Calculated properties

| compound | space group | functional | remark | maximum zone-center phonon frequency (no LO-TO splitting) [cm⁻¹] |
|---|---|---|---|---|
| Zn₈S₆TeSe | Pm | PET-OMAD-S (machine-learned potential) | without LO-TO splitting | 331 |
| SrCaCo₂In₈ | Pmm2 | PET-OMat-S (machine-learned potential) | without LO-TO splitting | 232 |